PBEsol gives lithium aluminum disulfide in I-42d, #122 a volume of 19.7 Å³ per atom.

LDA gives PtPdSe4 in C2/m, #12 a volume of 19.5 Å³ per atom.

HSE06 gives Ni5O8 in C2/m, #12 (remark: not the ground state) a volume of 9.4 Å³ per atom.

r2SCAN gives BaGa2Si2 in Cmcm, #63 a volume of 22.9 Å³ per atom.

PBEsol gives GeSi8C in R3m, #160 a volume of 18.3 Å³ per atom.

HSE06 predicts that HfTa2WC4 in P2/m, #10 has a volume of 11.1 Å³ per atom.

CHGNet 0.3.0+D3(BJ) (machine-learned potential) gives lutetium niobate in C2/m, #12 a volume of 14.9 Å³ per atom.

HSE06 gives PdNiPtSi2 in Pmc21, #26 a volume of 13.2 Å³ per atom.

PET-OMAD-S (machine-learned potential) predicts that Cu3SbTeSe3 in Cm, #8 has a volume of 23.3 Å³ per atom.

PBEsol gives Zr4Ir4Fe3Co in P2/m, #10 a volume of 15.1 Å³ per atom.

Stillinger-Weber (force field) predicts that Cd5SeTe4 in I-4m2 has a volume of 32.7 Å³ per atom.

PBEsol predicts that Hg4AgPd4 in I4/mmm has a volume of 17.2 Å³ per atom.

PBEsol predicts that Al5N2AsSb2 in Imm2, #44 has a volume of 17.1 Å³ per atom.

PBEsol gives KYTe4 in P4/nbm, #125 a volume of 32.9 Å³ per atom.

PBEsol gives MnAuAg in I4mm a volume of 16.0 Å³ per atom.

r2SCAN gives MgCdS2 in Pmmn, #59 a volume of 19.0 Å³ per atom.